WMo7O24 [P1] by r2SCAN+U => K0 35 GPa
CuAu₂TaTe₄ [P4̄2m], temperature: 600, bands: hse06, carriers: electrons, doping: 19 by AMSET without the carriers' screening of phonons (r2SCAN's bands fitted to HSE06's, with spin-orbit coupling) => electron mobility at 600 K (AMSET) 22 cm2/V·s, AMSET electron mobility along the second-best axis at 600 K 20 cm2/V·s, Fröhlich scattering fraction for electrons in the impurity-free crystal at 600 K 87 %, electron POP scattering rate at 600 K (undoped crystal) 51.0 per ps, electron mobility at n = 10¹⁹ cm⁻³ and 600 K (AMSET) 15 cm2/V·s, electrical conductivity σ calculated with AMSET for 10¹⁹ cm⁻³ electron doping at 600 K 25 S/cm